First-principles data

compound, space group, functional, remark, alloy formation enthalpy from the Cmmm parent compounds Nb₂TiVO₈ and Nb₂TiVS₈ [meV/atom]
Nb₂TiVS₅O₃, "Cm, #8", MS0, doubtful: it includes the strain energy of another functional's geometry, 32.12